DFT results

At the DFT-PBEsol level, the Ni<sub>Co</sub> defect in γ′-Co<sub>3</sub>Ta (1 in every 24 substituted) shows a mean density of states in a window of roughly ±0.4 eV centred on E<sub>F</sub> of 1.054 states/eV per atom.

At the DFT (LDA) level, the V<sub>Se</sub><sup>0</sup> defect (site 3 of 4) in Sn<sub>2</sub>Pb<sub>5</sub>Se<sub>7</sub> [No. 71] (28-site supercell, all Δμ = 0 relative to the elemental phases) (remark: doubtful: it includes the strain energy of another functional's geometry) shows an E<sub>form</sub> of 2.48 eV.